formula; space group; system; method; result
orthorhombic Ti3O2N2; Cmmm, no. 65; -; DFT (r2SCAN); bulk modulus 212 GPa
orthorhombic ZnBeS2; Pna21, no. 33; -; DFT (r2SCAN); "density 3.42 g/cm³; energy above competing phases 14 meV/atom; cohesive energy 3.88 eV/atom"
monoclinic YAgO2; P2/c, no. 13; -; hybrid DFT (HSE06); net moment 0.00 μB per atom
low-temperature 2H-BaMnO3; -; -; hybrid DFT (HSE06); net moment 0.00 μB per atom
orthorhombic ScSbTe3; Pnma, no. 62; -; phonons at Γ and the response to a field (r2SCAN+rVV10); "static permittivity, as AMSET was given it 26.7; polar phonon's effective energy 13 meV"
tetragonal Mg2SnAs2Se (1 0 1) surface; I-4m2, no. 119; -; DFT (r2SCAN); surface energy 0.67 J/m²
tetragonal SrCoN; P4/mmm, no. 123; -; DFT (r2SCAN); "largest atomic moment 1.36 μB; magnetisation 0.00 T; lead of parallel spins over the best other order -328 meV per magnetic atom"
tetragonal Ti2Ni2Cd; P4/mbm, no. 127; -; DFT (r2SCAN); "density 7.45 g/cm³; energy above competing phases -10 meV/atom; cohesive energy 4.27 eV/atom; states at Fermi level 0.58 per eV per atom"
monoclinic SrFe2O4 (1 1 1) surface; P21/c, no. 14; -; DFT (r2SCAN); surface energy 1.06 J/m²
monoclinic Ag2Ni3Mn3FePd(AsO4)2(PO4)4; C2, no. 5; -; DFT (r2SCAN); volume 11.5 Å³ per atom
half-Heusler TiRhBi; -; -; hybrid DFT (HSE06); computed band gap 1.28 eV
orthorhombic TiSiO4 (1 3 1) surface; Cmmm, no. 65; -; DFT (r2SCAN); surface energy 1.01 J/m²
Li3Zr4Pt4In3Sn; R3m; -; r2SCAN+rVV10; "density 10.05 g/cm³; energy above competing phases 9 meV/atom; cohesive energy 5.23 eV/atom"
LaY2Sc3O9; P63cm; temperature: 300; Boltzmann equation in PET-MAD, on a structure that the potential relaxed and DFT didn't; "share of the lattice thermal conductivity that is tunnelling between modes at 300 K by the Boltzmann equation in a learned potential 8.12 %; share of the heat-carrying phonons' scattering that is by four-phonon collisions at 300 K by the Boltzmann equation in a learned potential 4.3 %; free path beyond which half of the heat is carried at 300 K by the Boltzmann equation in a learned potential 67.8 nm; lattice thermal conductivity along a at 300 K by the Boltzmann equation in a learned potential 7.34 W/(m K); lattice thermal conductivity along b at 300 K by the Boltzmann equation in a learned potential 7.34 W/(m K); lattice thermal conductivity along c at 300 K by the Boltzmann equation in a learned potential 8.28 W/(m K)"
cubic WTeI; F-43m, no. 216; start: r²SCAN, carriers: electrons; G₀W₀@r2SCAN; "electron mass by G0W0, in the lightest direction 1.46 mₑ; electron mass by G0W0, in the heaviest direction 1.46 mₑ; assured density-of-states mass of the electrons by G0W0 3.67 mₑ; complexity factor of the electrons by G0W0 4; assured complexity factor of the electrons by G0W0 4"
PbS2; P2; (010) surface; r2SCAN+rVV10; surface energy 0.38 J/m²